Simulation summary

Rb2BrI (R-3m) was studied in r2SCAN (remark: without LO-TO splitting), where its highest-frequency Γ mode without LO–TO splitting equals 89 1/cm.
Within PBEsol, A15 GeV$_3$ (Pm$\bar{3}$n) is found to have a density of states within about 0.2 eV of the Fermi energy of 1.556 states/eV per atom.
AlGaN$_3$Sc (I4mm) was studied in PET-OMat-S (machine-learned potential), where its softest optical mode frequency at q = 0 (negative if unstable) equals 98.51 1/cm.
Within vdW-DF-C09, BCaPt$_3$ (P$\bar{6}$m2) is found to have a heat of formation of -0.8 eV per atom.
Be$_3$S$_7$SeZn$_5$ (P3m1) was studied in PBEsol, where its ε(0) equals 9.
AsSb$_3$Sn$_4$Sr$_2$ (Cm) was studied in PET-OMAD-S (machine-learned potential), where its softest optical mode frequency at q = 0 (negative if unstable) equals 41.12 1/cm.
Within PET-OMAD-S+D3(BJ) (machine-learned potential), CS2 (Cmce) (at 3 GPa) (remark: doubtful: it relaxed to a cell whose proportions differ from the given one's by over 8%) is found to have a cell volume per atom of 19 Å³ per atom.
Within PBEsol, MgPb$_2$SSnTe$_3$ (Pm) is found to have a Debye temperature Θ$_D$ from the average sound velocity of 184.8 K.
Within PBEsol, AgCuCdSiTe4 (I-4) is found to have a cell volume per atom of 29 Å³ per atom.
MoSe$_4$Ti (P$\bar{6}$m2) was studied in PBEsol+DMFT, where its long-time d-shell moment in the paramagnet (maximum over sites) equals 0.079 μ_B, its max. d-shell μ$_{inst}$ equals 1.770 μ_B and its m*/m$_{band}$ equals 1.102.
Within vdW-DF-cx, ZrNb2ReS8 (No. 156) is found to have a magnetic moment of 0.0 Bohr magnetons per atom.
Within PBEsol, AlCu$_2$Ti (P4mm) is found to have a ρ(300 K) of 23 μΩ cm.
Within PBEsol, Cl$_2$Cs$_2$F$_4$S (I4/m) (remark: doubtful) is found to have an average electron effective mass of 2.18 m₀.
Within PBEsol, Au$_2$Cs$_3$P$_2$Rb (Pm) (remark: doubtful) is found to have an ε(0) of 15.
CsGeS$_2$Se (P1) was studied in r2SCAN, where its cell volume per atom equals 33 Å³ per atom.
Within r2SCAN-L, Al$_2$Fe$_7$ (P$\bar{3}$m1) is found to have a density of states within about 0.2 eV of the Fermi energy of 0.629 states/eV per atom, a spin polarization near the Fermi level of -23.70 % and a largest local magnetic moment (spin contribution) of 2.425 μ_B.
Within PET-MAD-S 1.6 (machine-learned potential), SrMg2Bi2 (P-3m1) (remark: without LO-TO splitting) is found to have a highest-frequency Γ mode without LO–TO splitting of 231 1/cm.
Within PBEsol, GeLi$_2$SiSr$_2$ (P4mm) is found to have an elastic stiffness constant C$_{33}$ of 54.43 GPa, an elastic stiffness constant C$_{44}$ of 22.59 GPa, a VRH Poisson's ratio of 0.237, an isotropic aggregate V$_P$ of 4.427 km s⁻¹, a polycrystalline shear wave velocity of 2.599 km s⁻¹ and a Debye temperature Θ$_D$ from the average sound velocity of 298.7 K.
Within HSE06, C$_4$HfMo$_3$ (Cmmm) is found to have a heat of formation of -0.1 eV per atom.
Al$_4$CuMo (R$\bar{3}$m) was studied in LDA, where its cell volume per atom equals 16 Å³ per atom.
Within evGW0@PBEsol, HfS$_5$SeSn$_2$ (Cm) (-4.5% uniaxial strain along [001], other dimensions held) is found to have a computed bandgap energy of 1.5 eV.
In$_4$MgO$_8$Zn (F$\bar{4}$3m) (-2.25% uniaxial strain along [111]) was studied in PBEsol, where its energy difference ΔE with respect to the unstrained lattice equals 3.670 meV/atom and its axial stress under uniaxial loading (tensile positive) equals -4.029 GPa.
Within r2SCAN+D3(BJ)-ATM, Ca3Nb2O8 (C2/m) is found to have an average electron effective mass of 0.68 m₀.
Within r2SCAN+D3(BJ)-ATM+SOC, BaGaGeSr (Amm2) is found to have a density of states within about 0.2 eV of the Fermi energy of 0.465 states/eV per atom and an average Fermi velocity of 2.975 10⁵ m/s.
Within HSE06, Br$_6$Rb$_2$Zr (I4/m) is found to have a computed bandgap energy of 3.9 eV.
Within HSE06+D3(BJ), alpha-selenious anhydride (-2% biaxial strain in the (001) plane) (remark: without LO-TO splitting) is found to have a highest-frequency Γ mode without LO–TO splitting of 974 1/cm.
SiTiW (Pnma) was studied in PET-OMat-S (machine-learned potential), where its heat of formation equals -0.5 eV per atom.
PdSi$_2$Zr$_6$ (P$\bar{6}$2m) was studied in optB88-vdW, where its density of states within about 0.2 eV of the Fermi energy equals 1.042 states/eV per atom.
Within PBEsol, AgCuIn (I4mm) (-3% biaxial strain in the (100) plane) is found to have a cell volume per atom of 16 Å³ per atom.
PtRh (R$\bar{3}$m) was studied in OFR2, where its cell volume per atom equals 14 Å³ per atom.
BaCl$_4$Sr (R$\bar{3}$m) was studied in HSE06, where its hole conductivity effective mass (directional harmonic mean) equals 1.227 m₀, its Hill-averaged shear modulus G$_H$ equals 12.81 GPa, its Young's modulus (Voigt–Reuss–Hill average) equals 34.01 GPa, its elastic stiffness constant C$_{11}$ equals 48.17 GPa, its elastic stiffness constant C$_{12}$ equals 23.66 GPa and its elastic stiffness constant C$_{13}$ equals 26.37 GPa.
Within r2SCAN+rVV10, BrLuS (Pmmn) is found to have a computed E$_g$^dir of 3.134 eV.